Computed values

With r²SCAN with independent particles and HSE06's gap, we obtain for Sb4O5 in I-4m2 an IPA optical dielectric constant of 4.59, a Vd of 11.0, a difference in optical absorption threshold between polarizations of 0.15 eV, a maximum theoretical power conversion efficiency (PCE) of a solar absorber layer 500 nm thick of 3.0 % and an absorption coefficient at 589 nm of 0.00 per μm.
Calculations on Mg3BiN in Pm-3m (temperature: 300) with r²SCAN+rVV10 yield a lattice thermal conductivity along the most conductive direction at 300 K (BTE, r2SCAN) of 6.97 W/(m K), an average LTC at 300 K excluding isotope scattering, from r2SCAN Boltzmann transport calculations of 7.11 W/(m K), a r2SCAN BTE 4ph share of heat-carrying phonon scattering at T = 300 K of 6 % and a phonon mean free path at 50% cumulative lattice thermal conductivity at 300 K (BTE, r2SCAN) of 32.2 nm.